Calculated properties

At the r2SCAN level, Cm2Ni2Cu (Immm) shows a heat of formation with spin-orbit effects included of -0.312 eV atom⁻¹ and a DOS at EF with SOC of 0.50 per eV per atom.
According to r2SCAN, Sr2PdCmO6 (P2_1/c) has a heat of formation with spin-orbit effects included of -2.363 eV atom⁻¹ and a DOS at EF with SOC of 0.41 per eV per atom.